* the reaction BCl3* → BCl2* + Cl* on Ir(111): rev-vdW-DF2 B-Cl separation at the saddle point for the dissociating bond 2.41 angstrom, imaginary frequency of the transition state (magnitude, rigid slab) 182 cm-1, transition-state net Bader charge of the adsorbate -0.25 e, ZPVE correction to the forward barrier height -0.01 eV
* the reaction BH2Cl* → BH2* + Cl* on Rh(111): rev-vdW-DF2 B-Cl separation at the saddle point for the dissociating bond 2.50 angstrom, imaginary frequency of the transition state (magnitude, rigid slab) 123 cm-1, transition-state net Bader charge of the adsorbate -0.24 e, ZPVE correction to the forward barrier height -0.02 eV